Calculated properties

With binary-encounter-Bethe (BEB) theory on G0W0 levels//ωB97X-D3(BJ), we obtain for gaseous CrCp(OH) (name: (cyclopentadienyl)(hydroxo)chromium) (remark: not checked against measurements) a peak value of the total electron ionisation cross-section Q_ion of 18.1 Å² and an electron impact energy at maximum σ_ion of 78 eV.